Computed values

[hybrid DFT (HSE06)] Na5H4Cl [Immm] (remark: without LO-TO splitting): maximum zone-center phonon frequency (no LO-TO splitting) = 857 cm^-1
[r²SCAN+D4] SiC2N4 [Pn-3m], under 1 GPa pressure (remark: without LO-TO splitting): maximum zone-center phonon frequency (no LO-TO splitting) = 2484 cm^-1
[DFT-PBEsol] Ca4Cu4SbAs3 [I4mm], under 10 GPa pressure (remark: without LO-TO splitting): maximum zone-center phonon frequency (no LO-TO splitting) = 278 cm^-1
[DFT-PBEsol] Sr2Sc3InO8 [Cm] (remark: without LO-TO splitting): maximum zone-center phonon frequency (no LO-TO splitting) = 649 cm^-1
[PET-OMat-S (machine-learned potential)] D019 MoCo3 [P63/mmc] (remark: without LO-TO splitting): maximum zone-center phonon frequency (no LO-TO splitting) = 285 cm^-1
[SevenNet-0 (machine-learned potential)] Ba2TlNbO6 [I4/m] (remark: without LO-TO splitting): maximum zone-center phonon frequency (no LO-TO splitting) = 702 cm^-1
[SG4] NaAlI4 [I-4] (remark: doubtful: it relaxed to a cell whose proportions differ from the given one's by over 8%; without LO-TO splitting): maximum zone-center phonon frequency (no LO-TO splitting) = 335 cm^-1
[DFT (r2SCAN)] Ca2MgAsSb [Cmc2_1] (remark: without LO-TO splitting): maximum zone-center phonon frequency (no LO-TO splitting) = 282 cm^-1